Simulation summary

| Crystal | Case | Theory | Remark | Energy of the heaped or upright form less the flat-lying form [eV] |
|---|---|---|---|---|
| a 4-atom Ir cluster on a free monolayer of MoS2, with one top S in 16 missing | unreacted with the surface | r2SCAN+rVV10 | this method missed its lab check | -1.66 |
| Pt4 cluster adsorbed on the bare TiN(111) surface with Ti termination | non-reacted adsorption configuration | RPBE | the same calculation in r2SCAN+rVV10 missed its lab check; a larger cell may hold a lower, longer shape; the slab's magnetism may be an artefact | 2.85 |
| Ir_2 on α-cristobalite SiO2(101) with 4.9 F/nm² | non-reacted adsorption configuration | r2SCAN+rVV10 | this method missed its lab check; rests on an intact structure that is metastable against reacting with the surface | 0.21 |
| 3-atom In nanocluster on the Si(100)-(2×1) surface whose dimer atoms are each terminated by one H | non-reacted adsorption configuration | rev-vdW-DF2 | the same calculation in r2SCAN+rVV10 missed its lab check; rests on an intact structure that is metastable against reacting with the surface; the flat form isn't level | 0.59 |
| Pd5 cluster adsorbed on clean alpha-Al2O3(0001) | non-reacted adsorption configuration | r2SCAN+rVV10 | this method missed its lab check; the flat form isn't level | -0.03 |